DFT results

Crystal  Symmetry  Case  Theory  Remark  Workfunction [eV]
In$_4$GeS$_3$  Pmmn  (100) face, film thickness 13.9 Å  DFT-PBEsol  -  3.99
IrRh$_4$  -  (110) thin film, ~8 Å thick ({210} of the parent cubic lattice)  DFT-r2SCAN  -  4.61
Ni$_8$Sb  I4/mmm  (001) face, film thickness 7.2 Å  r2SCAN+rVV10  -  4.94
TiPd$_4$Al$_3$  R$\bar{3}$m  (11$\bar{2}$0) face, film thickness 4.3 Å  DFT-r2SCAN  -  4.67
BeSe  -  As replacing Se ($\mathrm{As_{Se}}$) in a sheet, doped with 5.56% arsenic  TASK  doubtful  5.78
Ti$_3$Ga  Pm$\bar{3}$m  (111) face, film thickness 6.9 Å  HISS  -  4.21
Ti$_6$CoCu$_5$  Cmm2  (010) face, film thickness 12.9 Å  r2SCAN+rVV10  -  4.39
FeCo$_4$Ni$_7$  P$\bar{1}$  (001) face, film thickness 12.0 Å  HSE03  -  4.35
LaIrAl  P$\bar{6}$2m  (10$\bar{1}$0) face, film thickness 18.3 Å  DFT-PBEsol  -  2.59
Mg$_2$YNi  -  (001) thin film, approximately 12 Å thick, indexed in the ordered unit cell, with Zn on the outermost Mg sites  DFT-HSE06  -  3.94
YNi$_2$Cu$_4$  -  (101) thin film, approximately 8 Å thick, indexed in the ordered unit cell, with Au on the outermost Cu sites  HSE03  -  4.80
LaRhPdGa$_2$  P4/nmm  (100) face, film thickness 4.3 Å  DFT-PBEsol  -  2.86
AgAl  -  (100) thin film, thickness ≈ 9 Å, indexed as {110} in the underlying cubic cell, Ga substituted for the outermost Al  DFT-r2SCAN  -  4.20
TiNi2Ga  P4/mmm  (110) surface, 8.5 Å film  optPBE-vdW  -  4.36
Sr$_3$Au$_2$Sn  P4/mmm  (110) face, film thickness 5.4 Å  DFT-HSE06  -  2.34
Ir$_2$Si  Pnma  (001) face, film thickness 11.5 Å  DFT-HSE06  -  5.06